Computed values

| Compound | Symmetry | Case | Method | Remark | Result |
|---|---|---|---|---|---|
| SrRh2Zn | - | (11-20) film, about 11 Å thick (on the ordered crystal's own axes), with Ru for the outermost Rh | HSE06 | - | DOS near E_F (about ±0.2 eV) 0.548 states/eV per atom |
| (110) Cu3 Pt2 surface | P42/m, tetragonal | film thickness 8.2 Å | r²SCAN+SOC | - | DOS near E_F (about ±0.2 eV) 0.602 states/eV per atom |
| Ga3 Ir2 Ni1 Ti3 | P-62m, hexagonal | - | r²SCAN+rVV10 | - | DOS near E_F (about ±0.2 eV) 0.227 states/eV per atom |
| CoPt2Cu | I4/mmm | - | vdW-DF-C09 | - | DOS near E_F (about ±0.2 eV) 1.237 states/eV per atom; Fermi-surface average of v_F 2.717 10⁵ m/s; spin polarisation near the Fermi level -65.36 %; largest on-site spin moment 1.904 Bohr magnetons |
| Co5 Fe3 | P3m1, trigonal | - | PBEsol | - | DOS near E_F (about ±0.2 eV) 1.238 states/eV per atom; spin polarisation near the Fermi level -13.40 %; Hill-averaged shear modulus G_H 110.2 GPa; isotropic Young's modulus in the Voigt–Reuss–Hill (VRH) scheme 284.6 GPa; single-crystal elastic constant C11 414.3 GPa; single-crystal elastic constant C12 190.0 GPa |
| Au3 Mg1 Zr2 | - | film, in (101) orientation,, ~12 Å thick ({301} of the parent tetragonal lattice), outermost Au replaced by Ag | r2SCAN | - | DOS near E_F (about ±0.2 eV) 0.738 states/eV per atom |
| (11-20) Ni2 Pd1 Pt1 surface | R-3m, rhombohedral | film thickness 8.0 Å | HSE06 | - | DOS near E_F (about ±0.2 eV) 0.266 states/eV per atom; spin polarisation near the Fermi level -24.59 %; largest on-site spin moment 1.266 Bohr magnetons |
| (010) Ca5 La1 N4 surface | C2/m, monoclinic | film thickness 3.6 Å | WC | - | DOS near E_F (about ±0.2 eV) 0.230 states/eV per atom |
| (100) Hf1 O1 Ti2 surface | Cmmm, orthorhombic | film thickness 6.9 Å | r²SCAN+D3(BJ) | - | DOS near E_F (about ±0.2 eV) 0.999 states/eV per atom |
| AuAl | P4/nmm | (001) surface, 10.5 Å film | WC | doubtful | DOS near E_F (about ±0.2 eV) 0.268 states/eV per atom |
| MnFeAl2 | - | (110) film, about 8 Å thick, with In for the outermost Al | r2SCAN | - | DOS near E_F (about ±0.2 eV) 0.513 states/eV per atom; spin polarisation near the Fermi level -28.50 %; largest on-site spin moment 3.395 Bohr magnetons |
| (001) Fe4 Si2 Zr1 surface | P42/mnm, tetragonal | film thickness 9.2 Å | r²SCAN+rVV10 | - | DOS near E_F (about ±0.2 eV) 0.599 states/eV per atom; spin polarisation near the Fermi level -33.87 %; largest on-site spin moment 2.890 Bohr magnetons |
| Mo1 Ta4 | R-3m, rhombohedral | - | HSE06 | - | DOS near E_F (about ±0.2 eV) 0.836 states/eV per atom |
| (100) Pt1 Si2 Ti1 surface | Pmn21, orthorhombic | film thickness 10.0 Å | PBEsol | - | DOS near E_F (about ±0.2 eV) 0.518 states/eV per atom |
| (100) Ir3 Zn7 surface | C2/m, monoclinic | film thickness 6.7 Å | r2SCAN | - | DOS near E_F (about ±0.2 eV) 0.327 states/eV per atom |
| P2 Sb1 Sn4 | R-3m, rhombohedral | - | WC | doubtful | DOS near E_F (about ±0.2 eV) 0.381 states/eV per atom |
| Th2Pd2In | P4/mbm | (100) surface, 7.8 Å film | r²SCAN+D3(BJ)-ATM+SOC | - | DOS near E_F (about ±0.2 eV) 0.729 states/eV per atom |
| (110) Hf3 Mo1 Ru2 surface | P4/mmm, tetragonal | film thickness 11.4 Å | PBEsol | - | DOS near E_F (about ±0.2 eV) 0.972 states/eV per atom |
| (110) Cr1 Mn2 Si1 surface | Fm-3m, cubic | film thickness 3.9 Å | LDA | doubtful | DOS near E_F (about ±0.2 eV) 0.836 states/eV per atom; spin polarisation near the Fermi level -5.95 %; largest on-site spin moment 1.523 Bohr magnetons |
| Sr2Ag2In | P4/mbm | - | PBEsol | - | DOS near E_F (about ±0.2 eV) 0.577 states/eV per atom; Hill-averaged shear modulus G_H 12.33 GPa; isotropic Young's modulus in the Voigt–Reuss–Hill (VRH) scheme 33.39 GPa; single-crystal elastic constant C11 44.14 GPa; single-crystal elastic constant C12 34.52 GPa; single-crystal elastic constant C13 35.60 GPa |
| Ru1 Ta1 Zr1 | - | film, in (110) orientation,, ~11 Å thick, outermost Ru replaced by Co | PBEsol | - | DOS near E_F (about ±0.2 eV) 0.955 states/eV per atom; spin polarisation near the Fermi level 0.43 %; largest on-site spin moment 0.087 Bohr magnetons |
| (100) Ag3 Al1 La1 surface | I4mm, tetragonal | film thickness 6.4 Å | HSE06 | doubtful | DOS near E_F (about ±0.2 eV) 0.566 states/eV per atom |
| La3FeC3 | Cmcm | (001) surface, 8.2 Å film | r2SCAN | - | DOS near E_F (about ±0.2 eV) 0.511 states/eV per atom; spin polarisation near the Fermi level 6.11 %; largest on-site spin moment 1.619 Bohr magnetons |
| (100) Hf5 In2 Nb1 surface | I4/mmm, tetragonal | film thickness 8.7 Å | r2SCAN | - | DOS near E_F (about ±0.2 eV) 1.060 states/eV per atom |